Task: estimate the r2SCAN result for monoclinic Sc$_{5}$CO$_{5}$ (space group C2/m).
Answer: second-order elastic constant C$_{11}$ 311 GPa, second-order elastic constant C$_{12}$ 88.3 GPa, second-order elastic constant C$_{13}$ 82.1 GPa, second-order elastic constant C$_{22}$ 360 GPa, second-order elastic constant C$_{23}$ 85.9 GPa and second-order elastic constant C$_{33}$ 356 GPa

Task: estimate the r2SCAN result for orthorhombic Mg$_{3}$Zr$_{5}$ (space group Pmm2).
Answer: ratio of absorption cross-section to particle volume for a small sphere suspended in water at wavelengths of 400 to 700 nm 15 μm²/μm³ and ratio of absorption cross-section to particle volume for a small sphere suspended in water at wavelengths of 700 to 1350 nm 4.0 μm²/μm³

Task: estimate the r2SCAN+rVV10 result for monoclinic La$_{6}$Bi$_{3}$As$_{2}$Se (space group C2/m).
Answer: La 5d partial density of states at the Fermi level per eV per La atom 0.35, La 4f partial density of states at the Fermi level per eV per La atom 0.048, Bi 6s partial density of states at the Fermi level per eV per Bi atom 0.001, Bi 6p partial density of states at the Fermi level per eV per Bi atom 0.076, As 4s partial density of states at the Fermi level per eV per As atom 0.001 and As 4p partial density of states at the Fermi level per eV per As atom 0.050

Task: estimate the r2SCAN result for rhombohedral YCu$_{3}$Se$_{3}$ (space group R$\bar{3}$).
Answer: cell volume per atom 20 Å³/atom

Task: estimate the r2SCAN+rVV10 result for rhombohedral TlIn$_{2}$PuI$_{6}$ (space group R3).
Answer: local magnetic moment on Pu 4.94 Bohr magnetons

Task: estimate the r2SCAN result for Y2Ni2Sn (space group Immm).
Answer: Y 4d partial density of states at the Fermi level per eV per Y atom 0.72, Ni 3d partial density of states at the Fermi level per eV per Ni atom 0.53, Sn 5s partial density of states at the Fermi level per eV per Sn atom 0.028 and Sn 5p partial density of states at the Fermi level per eV per Sn atom 0.42

Q: What does r2SCAN+rVV10 shifted to the HSE06 gap give for BaMnSiSe4 (space group P21/m)?
A: The calculated blueshift of the absorption onset from the bandgap is 0.56 eV, the direct-transition absorption onset at α = 10 × 10⁴ cm⁻¹ is 3.42 eV, the direct absorption coefficient at 589 nm is 0.00 per μm and the ideal solar cell efficiency for a 0.5 μm thick absorber with direct absorption only is 6.5 %.

Task: estimate the r2SCAN result for Y6BiP3Se2 (space group C2/m).
Answer: average Bader charge of Y 1.79 e, average Bader charge of Bi -1.66 e, average Bader charge of P -2.02 e and average Bader charge of Se -1.50 e

Task: estimate the HSE06 result for monoclinic ordered AgTe$_{0.5}$Se$_{0.5}$S (space group Cc).
Answer: calculated minimum vertical gap between the valence and conduction bands 1.87 eV, calculated band gap in the presence of spin-orbit coupling 1.83 eV and calculated smallest same-k valence-to-conduction gap with SOC 1.83 eV

Task: estimate the r2SCAN+rVV10 result for TlCuRhBr6 (space group C2).
Answer: magnetization M 0.0 Bohr magnetons per atom

Task: estimate the r2SCAN+rVV10 result for NaLiZn2Cl6 (space group C2/c).
Answer: V$_{zz}$(Na) 0.22 ×10²¹ V/m², η$_{Q}$(Na) 0.44, Na quadrupolar coupling constant C$_{Q}$ (absolute value) 0.542 MHz, highest pure quadrupole resonance frequency of sodium 0.279 MHz, V$_{zz}$(Li) -0.093 ×10²¹ V/m² and η$_{Q}$(Li) 0.27

Q: What does r2SCAN+rVV10 give for orthorhombic ordered LuSBr$_{0.5}$Cl$_{0.5}$ (space group Pmm2)?
A: The calculated bandgap is 3.1 eV.

Task: estimate the r2SCAN result for rhombohedral Er$_{2}$Zn$_{17}$ (space group R$\bar{3}$m).
Answer: N(E$_{F}$) 0.21 per eV per atom

Task: estimate the r2SCAN result for tetragonal Fe$_{3}$Rh$_{4}$Si (space group I4/mmm).
Answer: average Bader charge of Fe 0.69 e, average Bader charge of Rh -0.69 e and average Bader charge of Si 0.68 e

Q: What does r2SCAN give for hexagonal Sc$_{3}$SnN$_{2}$ (space group P6$_{3}$/mmc)?
A: The closest Sc–N contact distance is 2.19 angstrom and the closest Sc–Sn contact distance is 3.08 angstrom.

Q: What does r2SCAN+rVV10 give for orthorhombic Cs$_{4}$AgI$_{3}$ (space group Cmmm)?
A: The distance to the convex hull is 94 meV/atom, the cohesion energy is 2.59 eV per atom, the ρ$_{calc}$ is 3.81 g/cm³ and the E$_{form}$ (SOC) is -1.247 eV per atom.

Task: estimate the r2SCAN result for trigonal BaCa$_{2}$MgSi$_{2}$O$_{8}$ (space group P$\bar{3}$m1).
Answer: second-order elastic constant C$_{11}$ 191 GPa, second-order elastic constant C$_{12}$ 77.7 GPa, second-order elastic constant C$_{13}$ 59.1 GPa, second-order elastic constant C$_{33}$ 276 GPa, second-order elastic constant C$_{44}$ 61.2 GPa and second-order elastic constant C$_{14}$ -9.2 GPa

Q: What does r2SCAN+U give for K3Mn(CO3)(PO4) (space group P21/m)?
A: The electron band mass is 0.56 m_0.

Q: What does r2SCAN give for tetragonal Ba$_{3}$LaCd$_{4}$ (space group P4/mmm)?
A: The closest La–Cd contact distance is 3.40 angstrom and the closest Ba–Cd contact distance is 3.62 angstrom.

Q: What does r2SCAN give for orthorhombic Ca$_{6}$RhAu$_{5}$ (space group Immm)?
A: The Ca 3d partial density of states at the Fermi level per eV per Ca atom is 0.60, the Rh 4d partial density of states at the Fermi level per eV per Rh atom is 0.31 and the Au 5d partial density of states at the Fermi level per eV per Au atom is 0.038.

Q: What does r2SCAN give for monoclinic La$_{8}$Rh$_{2}$Ir$_{3}$ (space group C2/m)?
A: The formation energy from the elements is -0.7 eV per atom.

Task: estimate the r2SCAN result for ScTi3 (space group Pmm2).
Answer: maximum spin moment within an atomic sphere 0.47 Bohr magnetons

Task: estimate the r2SCAN+U result for andradite garnet Ca$_{3}$Fe$_{2}$Si$_{3}$O$_{12}$.
Answer: magnetization M 0.0 Bohr magnetons per atom

Task: estimate the r2SCAN result for LaPd6Si4 (space group P-6m2).
Answer: optical reflectivity R at 450 nm 47 %, optical reflectivity R at 550 nm 44 %, optical reflectivity R at 633 nm 48 % and optical reflectivity R at 650 nm 50 %

Task: estimate the r2SCAN+U result for hexagonal YMnO$_{3}$ (space group P6$_{3}$cm).
Answer: formation energy from the elements -3.0 eV per atom

Task: estimate the r2SCAN result for orthorhombic Ba$_{3}$Cu$_{2}$O$_{5}$ (space group Immm).
Answer: hole mass along the b-axis 0.33 m_0, hole mass parallel to the c-axis 16 m_0 and a-axis hole effective mass 26 m_0

Task: estimate the r2SCAN result for Ti5V (space group Amm2).
Answer: second-order elastic constant C$_{11}$ 151 GPa, second-order elastic constant C$_{12}$ 82.2 GPa, second-order elastic constant C$_{13}$ 85.1 GPa, second-order elastic constant C$_{22}$ 132 GPa, second-order elastic constant C$_{23}$ 95.9 GPa and second-order elastic constant C$_{33}$ 155 GPa

Task: estimate the r2SCAN+rVV10 result for triclinic C$_{19}$H$_{13}$NO (space group P$\bar{1}$).
Answer: average Bader charge of C 0.09 e, average Bader charge of H 0.07 e, average Bader charge of O -1.22 e and average Bader charge of N -1.35 e

Task: estimate the r2SCAN result for tetragonal Pd$_{5}$ZnAl$_{2}$ (space group I4/mmm).
Answer: calculated bandgap 0.0 eV

Task: estimate the r2SCAN+U shifted to the HSE06 gap result for Na4Sc3VO8 (space group R-3m).
Answer: long-wavelength refractive index 1.85, high-frequency dielectric constant ε$_{∞}$ 3.44, 589 nm refractive index 1.89, static electronic birefringence 0.117, birefringence Δn at 589 nm 0.127 and Abbe number 37

Q: What does r2SCAN give for Y3Co2Si4 (space group C2/m)?
A: The ρλ figure of merit along the worst transport axis is 53.9 ×10⁻¹⁶ Ω m².

Q: What does r2SCAN give for cubic Sr$_{2}$Ca$_{6}$P (space group Fm$\bar{3}$m)?
A: The N(E$_{F}$) is 0.69 per eV per atom.